Simulation summary

[LAK on r²SCAN geometries] amorphous In-Ga oxide (In:Ga = 2:1), O atom (bonded to 2 In and 2 Ga at 1.89 to 2.28 Å), defect-free, quenched sample 3 (remark: such values missed their lab check; a learned potential made the glass; the sign means little, as η is near 1): ¹⁷O NMR quadrupolar coupling parameter C_Q = -2.49 MHz
[r²SCAN+rVV10//rev-vdW-DF2] SiH3N(CH3)2* → SiH2N(CH3)2* + H* on Ni/Si-terminated NiSi(111) with 0.6 iPr-dad per nm², 1.54 nm² cell, iPr-dad: 1,4-diisopropyl-1,4-diazabutadiene (remark: the same calculation in rev-vdW-DF2 missed its lab check on clean surfaces' barriers; an adsorbed state may be short-lived): Ea from the adsorbed reactant = 0.05 eV
[r²SCAN ΔSCF on r²SCAN+rVV10 geometries] bare monoclinic HfO2(001), In atom (bonded to 3 C, and to O of the surface) of intact adsorbed InMe3, coverage 0.95 per nm² (remark: its lab check passed, but had no case like this; the surface is metastable, as it has a lower form; its calibration, in a metal, may not carry over): In 3d5/2 core ionization energy (relative to the vacuum level of the surface with no adsorbate, calibrated using one experimental peak) = 450.20 eV
[HSE06 ΔSCF] amorphous HfO2/amorphous Al2O3 heterostructure, O atom (bonded to 3 Al at 1.77 to 1.83 Å; 2.4 Å from the defect's centre; 3.8 Å into the amorphous Al2O3 from the interface) at an O vacancy (charge +2; 3.1 Å into the amorphous Al2O3 from the interface) in a stack (remark: atoms' shifts narrowly missed their lab check; one small model of the interface; atoms move off their sites; the defect has rebonded away from its first site): O 1s core-level shift (CLS) referenced to the same atom in the defect-free cell = 1.17 eV
[r²SCAN + T-matrix and Boltzmann transport] 3C-carborundum (F-43m), Cl_C center, net charge: +2, unpaired electrons: 1, free-carrier scattering omitted (remark: this method missed its lab check on dopants that give free carriers; the defect's scattering is probably a little low; leaves out scattering by the defect's spin or reorientation; may not be converged in the phonon mesh): 300 K lattice thermal conductivity at a defect density of 1E17 cm-3 = 503 W/(m·K), κph (T = 300 K, n_def = 1 × 10¹⁸ cm⁻³) = 489 W/(m·K), phonon contribution to the thermal conductivity at room temperature with 1 × 10¹⁹ defects per cm³ = 406 W/(m·K), lattice thermal conductivity at room temperature for a defect concentration of 1 × 10²⁰ cm⁻³ = 242 W/(m·K), κph (T = 300 K, n_def = 1 × 10²¹ cm⁻³) = 114 W/(m·K)
[r²SCAN+rVV10] GaN(10-10) with one NH2 on each top Ga and one H on each top N, after 6.1 NH2 per nm² are replaced by Cl, periodic surface cell, 0.99 nm² in area: energy of the highest occupied electronic state in the slab's upper half, with the vacuum level at zero = -7.07 eV, lowest empty level of the top half of the slab, measured from vacuum = -4.80 eV
[hybrid DFT (HSE06)] α-aluminium oxide, Zr_Al–Hf_Al, charge -1, spin 1/2, about C1 symmetry, nucleus: Al with 6 O at 1.82 to 1.99 Å, 3.5 Å from the atom with the most spin (remark: the isotropic part lacks core polarization): principal ²⁷Al hyperfine coupling of smallest magnitude = 22.6 MHz, ²⁷Al principal hyperfine constant Aii (middle in magnitude) = 22.9 MHz, principal ²⁷Al hyperfine coupling of largest magnitude = 24.0 MHz
[hybrid DFT (HSE06)] amorphous SiO2 on amorphous InGaZnO4, In atom (bonded to 4 O at 1.99 to 2.42 Å and 1 N at 2.17 Å; bonded to the added N; 0.5 Å into the amorphous SiO2 from the interface) at an O vacancy with added N (charge -1; at the interface) in a stack (remark: one small model of the interface; includes a wider rearrangement of the stack): IAO-derived net atomic charge q(In) in the ground state = 1.26 e
[LAK on r²SCAN geometries] amorphous phase of In-Ga-Zn-O with 4:1:1 cation stoichiometry, In atom (bonded to 6 O; 3.59 Å from the defect) at an O vacancy holding one H (charge -1; as H on metal; the missing O was bonded to 3 In and 1 Zn; nearest metals In at 1.9 Å, Zn at 2.2 Å, In at 2.3 Å, In at 2.5 Å and Ga at 3.2 Å) (remark: such values missed their lab check, which had only other elements; a learned potential made the glass; it may ionize in a larger cell; metals trap two of the electrons, and in HSE06 such forms are almost never as stable as charge +1): quadrupole coupling constant C_Q of ¹¹⁵In = 193 MHz
[ωB97M-V/C-PCM//B3LYP-D4] aqueous oxidation of the Si-Ge bond of SiH2-Ge on an edge of a ten-atom cage cut from silicon and capped with H, as on a (100) face, with Si elsewhere (a cluster model of SiGe) by peracetic acid, alternative path (not the lowest found) via multi-step oxidation, 3 extra explicit waters, 1 M etchant (remark: this method missed its lab check; ωB97M-V's barriers for Ge and SiGe are far above those from measured etch rates): Gibbs energy of activation at 25 °C taken as the largest increase from the reactants or any preceding minimum = 133.1 kJ mol⁻¹
[DFT (r2SCAN)] amorphous In-Zn oxide (In:Zn = 1:5), O atom (bonded to 4 Zn; 3.14 Å from the defect) at an O vacancy (charge 0; the missing O was bonded to 2 In and 2 Zn; nearest metals Zn at 1.7 Å, In at 1.9 Å, In at 2.3 Å, Zn at 2.3 Å and Zn at 2.9 Å) (remark: such values missed their lab check; a learned potential made the glass; it may ionize in a larger cell): ¹⁷O NMR quadrupolar coupling parameter C_Q = 4.11 MHz, electric field gradient asymmetry parameter = 0.85
[DFT (r2SCAN)] single O2 molecule in an interstitial position in amorphous 1:5 In-Ga oxide, charge -2, as a peroxide ion, with O bonded to Ga at 2.01 Å, Ga at 2.01 Å, and O bonded to Ga at 1.96 Å, Ga at 2.08 Å (remark: a learned potential made the glass): O–O bond distance = 1.476 Å, ω_max of the defect (harmonic, host fixed) = 857 cm^-1, average partial charge of that oxygen from Bader analysis = -0.71 e
[hybrid DFT (HSE06)] hexagonal La2O3 (P-3m1), Mn on La's site, charge 0, spin 2, about C1 symmetry, nucleus: La with 7 O at 2.34 to 2.98 Å, 3.91 Å from the atom with the most spin (remark: hardly checked against measurements for such a metal; the isotropic part lacks core polarization): ¹³⁹La A-tensor principal component (smallest in magnitude) = 3.00 MHz, ¹³⁹La A-tensor principal component (intermediate in magnitude) = 3.19 MHz, lanthanum-139 principal hyperfine constant Azz (largest in magnitude) = 4.10 MHz
[RPBE//rev-vdW-DF2] reaction SiH3CH3* → SiH2CH3* + H* on Si-terminated NiSi2(111) precovered with 7.8 CO per nm², slab area 1.15 × 10⁻¹⁴ cm² per cell (remark: the layer has a lower arrangement that the search missed; the surface itself rearranges; the layer is metastable; it binds differently on the clean surface): ΔΔE_TS (covered − clean, each vs. gas phase) = 0.13 eV
[HISS] substitutional P at the Si dangling-bond site (three N neighbours) near the interface between Si3N4 and the polar faces of Al0.25Ga0.75N, a-Si3N4/Al0.25Ga0.75N(000-1) N-face, interface 2, 1.0 Å into the a-Si3N4 (remark: one site in one model; a metastable level in HSE06; the defect moves or rebonds away from this site; the same calculation in HSE06 missed its lab check): thermodynamic charge-state transition energy (+2/+1) from the valence band top of Al0.25Ga0.75N = 2.43 eV
[rev-vdW-DF2] reaction HCOOH* → HCO* + OH* on Ir(211) precovered with 1.6 hfac per nm², 1.82 nm² cell, hfac: hexafluoroacetylacetonate (remark: this method missed its lab check on clean surfaces' barriers; the barrier may be too high, as the path starts above the reactants' lowest state; any barrier to entering the layer is left out): apparent activation barrier, referenced to the gas-phase reactant = -0.49 eV